Simulation summary

YPtAs (space group No. 194), lanthanum dopant on an yttrium site (LaY) (site 1 of 2), 1 of 12 replaced
functional: MS-B86bl
density of states within about 0.4 eV of the Fermi level: 0.276 states/eV per atom